{"compound": "tetragonal scheelite BiVO4", "space_group": "I41/a", "method": "HSE06", "calculated electronic band gap [eV]": 3.24}
{"compound": "Mg3ZnSe4", "space_group": "Pmn21", "method": "G0W0 with spin-orbit coupling", "calculated electronic band gap [eV]": 4.07}
{"compound": "CuGeAsTe", "space_group": "No. 29", "method": "HSE06", "calculated min. direct gap [eV]": 0.32, "bandgap calculated with spin–orbit coupling (SOC) [eV]": 0.18}
{"compound": "Ti5Si3", "space_group": "No. 193", "method": "a learned potential, quasi-harmonic to first order, on a structure that the potential relaxed and DFT didn't", "average linear thermal expansion coefficient at 300 K (machine-learning potential) [10⁻⁶/K]": 8.0, "linear thermal expansivity α averaged over 300–1000 K with a machine-learned force field [10⁻⁶/K]": 8.8, "average Grüneisen parameter at 300 K from a machine-learning potential": 1.45, "thermal pressure coefficient at 300 K from a machine-learning potential [MPa/K]": 3.38, "α_a(300 K) from a machine-learned interatomic potential [10⁻⁶/K]": 5.5, "linear thermal expansion coefficient along the b axis at 300 K from a machine-learned potential [10⁻⁶/K]": 5.5, "lab value": "linear thermal expansion coefficient = 11 10⁻⁶/K (D8_8, Mn5Si3 type), linear thermal expansion coefficient = 7 10⁻⁶/K (hexagonal, in the basal plane, 298 to 1273 K)"}
{"compound": "Hg12Cd11VO24", "space_group": "No. 12", "method": "r2SCAN", "shear modulus of elasticity [GPa]": 14, "elastic modulus (E) [GPa]": 39}
{"compound": "LiCu3S3", "space_group": "No. 148", "method": "r2SCAN", "shear modulus of elasticity [GPa]": 15, "elastic modulus (E) [GPa]": 42}
{"compound": "Sr4Ir6O19", "space_group": "No. 197", "method": "r2SCAN", "E_f [eV/atom]": -1.56}
{"compound": "Mg7Tl5", "space_group": "Cmmm", "method": "r2SCAN+rVV10", "calculated electronic band gap [eV]": 0.00}